Simulation summary

orthorhombic ZnSiO$_3$ (zinc metasilicate) in No. 72, +1% uniaxial deformation along [001] by LDA => calculated VBM–CBM gap 3.37 eV
trigonal ordered Si$_{0.5}$Sn$_{0.5}$ in No. 156 by r²SCAN+rVV10 => calculated VBM–CBM gap 0.52 eV